Simulation summary

MgₓZn₁₋ₓWO₄ (x = 0.5) [P2/c], configurationally random alloy / hybrid DFT (HSE06) / bandgap calculated with spin–orbit coupling (SOC) 4.61 eV / calculated minimum direct band gap 4.68 eV / calculated band-gap bowing 0.14 eV
tantalum chromium carbide (Ta₂Cr₂C₃) [C2/m] / DFT (r2SCAN) / bandgap calculated with spin–orbit coupling (SOC) 0.00 eV
(SbₓY₁₋ₓ)₂S₃ (x = 0.625) [Pnma], configurationally random alloy / hybrid DFT (HSE06) / bandgap calculated with spin–orbit coupling (SOC) 2.19 eV
Ga1.5Sc0.5O3 [C2/m], random alloy / hybrid DFT (HSE06) / bandgap calculated with spin–orbit coupling (SOC) 4.58 eV / calculated minimum direct band gap 4.83 eV
SnₓSi₁₋ₓO₂ (x = 0.929) [P4₂/mnm], configurationally random alloy / hybrid DFT (HSE06) / bandgap calculated with spin–orbit coupling (SOC) 2.86 eV / calculated band-gap bowing 5.12 eV
GaAs₁₋ₓNₓ (x = 0.073) [F4̄3m], configurationally random alloy / hybrid DFT (HSE06) / bandgap calculated with spin–orbit coupling (SOC) 0.76 eV / calculated band-gap bowing 9.29 eV / bowing parameter b (with SOC) 9.23 eV
MgₓZn₁₋ₓV₂O₆ (x = 0.5) [C2/m], configurationally random alloy / hybrid DFT (HSE06) / bandgap calculated with spin–orbit coupling (SOC) 3.97 eV / calculated minimum direct band gap 4.00 eV / calculated band-gap bowing 0.10 eV
ZnTe0.489S0.511 [F-43m], random alloy / hybrid DFT (HSE06) / bandgap calculated with spin–orbit coupling (SOC) 2.07 eV / calculated band-gap bowing 2.55 eV / bowing parameter b (with SOC) 2.70 eV